Computed values

- sodium cadmium zirconium oxide (Na2CdZrO4) (P2/c): DD-RSH-CAM with spin-orbit coupling calculated excess of the least direct gap over the band gap by DD-RSH-CAM 0.00 eV
- LiSrP (Pnma): DD-RSH-CAM with spin-orbit coupling calculated excess of the least direct gap over the band gap by DD-RSH-CAM 0.00 eV
- Li3HTeO5 (P-1): DD-RSH-CAM with spin-orbit coupling calculated excess of the least direct gap over the band gap by DD-RSH-CAM 0.04 eV
- BaSrYTaO6 (Pc): DD-RSH-CAM with spin-orbit coupling calculated excess of the least direct gap over the band gap by DD-RSH-CAM 0.02 eV
- NbO2F (R-3m): DD-RSH-CAM with spin-orbit coupling calculated excess of the least direct gap over the band gap by DD-RSH-CAM 0.00 eV
- BiOF (R3): DD-RSH-CAM with spin-orbit coupling calculated excess of the least direct gap over the band gap by DD-RSH-CAM 0.28 eV
- AlPO4 (Fmmm): DD-RSH-CAM calculated excess of the least direct gap over the band gap by DD-RSH-CAM 0.01 eV
- zinc aluminum selenide (ZnAl2Se4) (C2/m): DD-RSH-CAM with spin-orbit coupling calculated excess of the least direct gap over the band gap by DD-RSH-CAM 0.37 eV
- AlBO3 (C2/c): DD-RSH-CAM calculated excess of the least direct gap over the band gap by DD-RSH-CAM 0.23 eV
- S (C2): DD-RSH-CAM calculated excess of the least direct gap over the band gap by DD-RSH-CAM 0.06 eV
- strontium oxide (SrO2) (I4/m): DD-RSH-CAM with spin-orbit coupling calculated excess of the least direct gap over the band gap by DD-RSH-CAM 0.01 eV
- PtP2S6 (C2/m): DD-RSH-CAM with spin-orbit coupling calculated excess of the least direct gap over the band gap by DD-RSH-CAM 0.22 eV
- AgSnF5·H2O (Pc): DD-RSH-CAM with spin-orbit coupling calculated excess of the least direct gap over the band gap by DD-RSH-CAM 0.04 eV
- ZnBe2Si3N6 (C2): DD-RSH-CAM with spin-orbit coupling calculated excess of the least direct gap over the band gap by DD-RSH-CAM 0.00 eV
- MgGeO3 (C222_1): DD-RSH-CAM with spin-orbit coupling calculated excess of the least direct gap over the band gap by DD-RSH-CAM 0.03 eV
- Al7O2F17 (C2): DD-RSH-CAM calculated excess of the least direct gap over the band gap by DD-RSH-CAM 0.00 eV
- orthorhombic perovskite NaSbO3: DD-RSH-CAM with spin-orbit coupling calculated excess of the least direct gap over the band gap by DD-RSH-CAM 0.00 eV
- cubic BaCl2 (Fm-3m): DD-RSH-CAM with spin-orbit coupling calculated excess of the least direct gap over the band gap by DD-RSH-CAM 0.09 eV
- magnesium molybdenum nitride (Mg3MoN4) (C2): DD-RSH-CAM with spin-orbit coupling calculated excess of the least direct gap over the band gap by DD-RSH-CAM 0.23 eV
- ZnSiN2 (I-42d): DD-RSH-CAM with spin-orbit coupling calculated excess of the least direct gap over the band gap by DD-RSH-CAM 0.22 eV
- KCN (Cc): DD-RSH-CAM calculated excess of the least direct gap over the band gap by DD-RSH-CAM 0.09 eV
- calcite-type SrCO3 (R-3c): DD-RSH-CAM with spin-orbit coupling calculated excess of the least direct gap over the band gap by DD-RSH-CAM 0.12 eV
- pyrite-type GeO2: DD-RSH-CAM with spin-orbit coupling calculated excess of the least direct gap over the band gap by DD-RSH-CAM 0.00 eV